When tetragonal (P42/nmc) ZrO2 with Er on 6.25% of the cation sites and compensating vacancies on 1.56% of the O sites (clamped to the polar phase's (001) plane at 0% biaxial strain, in its own lowest orientation, one quasi-random Zr30Er2O63 cell) is calculated with r2SCAN+rVV10, the effective CN of Er is 7.5, the average bond length lav of Er is 2.310 angstrom, the effective CN of Zr is 6.4, the average bond length lav of Zr is 2.150 angstrom, the effective CN of O is 3.3 and the average bond length lav of O is 2.158 angstrom.

We ran r2SCAN+rVV10 on monoclinic (P21/c) ZrO2 with Er on 18.8% of the cation sites and compensating vacancies on 4.69% of the O sites (stress-free, one quasi-random Zr26Er6O61 cell) and found that its effective CN of Er is 6.5, its average bond length lav of Er is 2.269 angstrom, its effective CN of Zr is 6.4, its average bond length lav of Zr is 2.131 angstrom, its effective CN of O is 3.4 and its average bond length lav of O is 2.150 angstrom.